crystal	method	remark	enthalpy of reaction at 298 K [kJ mol⁻¹]
gas-phase reaction S(NEtMe)2 → S(NHMe)(NEtMe) + C2H4	ωB97M(2)//PBE0-D3(BJ)	not checked against measurements	85.5
gas-phase reaction PtF2 → PtF + F	r2SCAN+rVV10//PBE0-D3(BJ)	not checked against measurements; spin-orbit coupling is treated only roughly	484.1